Calculations on a Zn atom (bonded to 4 O; 3.47 Å from the defect) at an O vacancy holding two H (charge 0; as two H on metals; the missing O was bonded to 2 In, 1 Ga and 1 Zn; nearest metals Zn at 2.0 Å, Ga at 2.4 Å, In at 2.5 Å, In at 2.5 Å and Ga at 3.3 Å) in amorphous InGaZnO4 of low density (4.75 g/cm³) with DFT-r2SCAN (remark: such values missed their lab check; a learned potential made the glass) yield a quadrupole coupling C_Q of ⁶⁷Zn of -18.0 MHz and a field-gradient asymmetry η of 0.86.

Calculations on a Zn atom (bonded to 4 O; 2.59 Å from the defect) at interstitial H (charge -1; as a hydroxyl; nearest metals Zn at 2.1 Å, In at 2.4 Å, Zn at 2.5 Å, Zn at 2.6 Å and Zn at 2.9 Å) in amorphous InGaZnO_x (In/Ga/Zn molar ratio 5/1/6) with HSE06 on r2SCAN geometries (remark: such values missed their lab check; a learned potential made the glass; the structure isn't a minimum in HSE06; it may ionize in a larger cell; metals trap two of the electrons, and in HSE06 such forms are almost never as stable as charge +1; includes a lasting rearrangement of the glass) yield a quadrupole coupling C_Q of ⁶⁷Zn of -25.7 MHz.

Calculations on a Zn atom (bonded to 5 O; 3.94 Å from the defect) at interstitial H (charge -1; as a hydroxyl; nearest metals Zn at 2.2 Å, Zn at 2.4 Å, Zn at 2.4 Å, Ga at 2.6 Å and In at 2.9 Å) in amorphous InGaZnO_x (In/Ga/Zn molar ratio 1/1/4) with HSE06 on r2SCAN geometries (remark: such values missed their lab check; a learned potential made the glass; it may ionize in a larger cell; metals trap two of the electrons, and in HSE06 such forms are almost never as stable as charge +1) yield a quadrupole coupling C_Q of ⁶⁷Zn of -27.1 MHz.

With LAK on r2SCAN geometries, we obtain for a Zn atom (neighbours O at 1.87, 1.95 and 2.02 Å; H at 1.64 Å; nearest metal Zn at 2.75 Å; 1.64 Å from the defect) at an O vacancy holding one H (charge +1; as H on metal; the missing O was bonded to 4 Zn; nearest metals Zn at 1.7 Å, Zn at 2.0 Å, Zn at 2.4 Å, Zn at 2.6 Å and Zn at 3.4 Å) in amorphous In-Zn oxide (In:Zn = 1:3) (remark: such values missed their lab check; a learned potential made the glass; includes a lasting rearrangement of the glass) a quadrupole coupling C_Q of ⁶⁷Zn of 17.4 MHz and a field-gradient asymmetry η of 0.46.

With DFT-r2SCAN, we obtain for a Zn atom (bonded to 4 O at 1.90 to 1.98 Å) in amorphous Ga-Zn oxide (Ga:Zn = 5:1) (defect-free, quenched sample 1) (remark: such values missed their lab check; a learned potential made the glass) a quadrupole coupling C_Q of ⁶⁷Zn of -12.9 MHz and a field-gradient asymmetry η of 0.64.

Calculations on a Zn atom (with a share of the trapped electrons; neighbours O at 1.93 and 1.98 Å; nearest metal Zn at 2.47 Å; 1.63 Å from the defect) at an O vacancy holding one H (charge -1; as H on metal; the missing O was bonded to 1 Ga and 3 Zn; nearest metals Zn at 1.4 Å, Zn at 1.4 Å, Zn at 1.6 Å, Zn at 3.4 Å and Zn at 3.4 Å) in amorphous InGaZnO_x (In/Ga/Zn molar ratio 1/3/6) with DFT-r2SCAN (remark: such values missed their lab check; a learned potential made the glass; metals trap two of the electrons, and in HSE06 such forms are almost never as stable as charge +1) yield a quadrupole coupling C_Q of ⁶⁷Zn of 44.8 MHz and a field-gradient asymmetry η of 0.34.